At the HSE level, a (11-20)-cut slab of TaN (about 10 Å thick, with tungsten in place of the outermost tantalum) shows a computed band gap of 0.0 eV.
According to PW91, the (100) surface of Si3C2Ge in C2 (10.2 Å film) has a computed band gap of 0.2 eV.
At the GGA-PBE level, the (010) surface of NbWSi4 in Cmmm (16.1 Å film) shows a computed band gap of 0.0 eV.
At the r²SCAN level, cubic BAs shows a computed band gap of 1.4 eV. Experiment gives BAs (F-43m) a band gap of 1.82 eV (zincblende).
According to LAK, rhombohedral RuPd2Bi3 in No. 167 has a computed band gap of 0.0 eV.
According to GGA-PBEsol, a (11-20) slab of trigonal MgZnSe2 in No. 156 (8.3 Å thick layer) has a computed band gap of 2.3 eV.
According to DFT-LDA, rhombohedral ScLaBiAlO6 in No. 146 has a computed band gap of 2.9 eV.
At the DFT-LDA level, a (010) slab of hexagonal TiMoSi2 in No. 187 (5.8 Å thick layer) shows a computed band gap of 0.0 eV.
According to r²SCAN, orthorhombic Hf3AlN in No. 63 has a computed band gap of 0.0 eV.
According to PBE+D3, trigonal Ga2AlAs3 in No. 156 has a computed band gap of 0.7 eV.
According to GGA-PBE, a (111)-cut slab of La3Mg (with a thickness of about 12 Å) has a computed band gap of 0.0 eV.
According to PW91, a two-dimensional crystal of MgCl2 has a computed band gap of 6.0 eV.
According to PBE0@PBE, monoclinic AlGaCl6 in No. 5 has a computed band gap of 5.9 eV.
According to PBE0@PBE, Ge2TeSe in Pmc21 has a computed band gap of 1.4 eV.
At the r²SCAN level, cubic Pb2NiWO6 in No. 225 shows a computed band gap of 2.5 eV.
At the PW91 level, Nb2VCN2 in I4/mmm shows a computed band gap of 0.0 eV.